Nb2Ag2BaO7 (space group #44) / r²SCAN / second-order elastic constant C44: 45.3 GPa / second-order elastic constant C55: 61.8 GPa / second-order elastic constant C66: 26.1 GPa